When IrCuAl2 in P4/mmm, no. 123 is calculated with PET-OMAD-S (machine-learned potential), the mean atomic volume is 13.1 Å³/atom.
When hcp Re in P63/mmc (+2.4% biaxial strain in the (0001) plane) is calculated with DFT (r2SCAN) (remark: without LO-TO splitting), the highest optical phonon frequency at Γ is 102 cm⁻¹.
We ran DFT (r2SCAN) on Hf2NbCN2 in P-3m1, no. 164 and found that its in-plane ρλ product is 8.062 10⁻¹⁶ Ω m², its ρ × λ parallel to the c axis is 15.22 10⁻¹⁶ Ω m², its Voigt-Reuss-Hill Poisson ratio ν_VRH is 0.231, its v_L (polycrystal) is 6.713 km/s, its aggregate shear-wave velocity V_S is 3.971 km/s and its Debye temperature Θ_D from the average sound velocity is 578.7 K.
When rock salt MgSe ([110]–[001] shear strain: +5.4%) is calculated with SevenNet-l3i5 (machine-learned potential), the E_strained − E_unstrained is 7.054 meV per atom and the shear stress σ_s is 2.027 GPa.
When AgAl3 in P6_3/mmc, no. 194 is calculated with MS2, the electronic density of states near the Fermi level (within about 0.2 eV) is 0.430 states/eV per atom.
We ran SevenNet-l3i5 (machine-learned potential) on RbSe3Cl in R3m (remark: doubtful: it relaxed to a cell whose proportions differ from the given one's by over 8%) and found that its heat of formation is -0.58 eV/atom.
We ran DFT (r2SCAN) on Na2HgSe2 in I4/mmm and found that its heat of formation is -0.87 eV/atom.
We ran DFT (r2SCAN) on PtCuAl2 in P3m1, no. 156 and found that its lowest Γ-point phonon frequency excluding acoustic modes (imaginary reported as negative) is 80.22 cm⁻¹.